Within r2SCAN+rVV10, H2O adsorbed on a full inhibitor layer of butylphosphonic acid (bound by BuPO3H2 → PC4H10O3* + ½ H2; 5.4 per nm²) on clean W(110) (A = 1.48 nm² per cell) is found to have a μ_cell(after adsorption) − μ_cell(before adsorption), positive for the positive end outward of -0.04 e Å, a Δφ on adsorption of 0.04 eV, a ΔE_ZPE of adsorption of 0.12 eV and a harmonic adsorption entropy at 250 °C and 1 bar of -176 J/(mol K).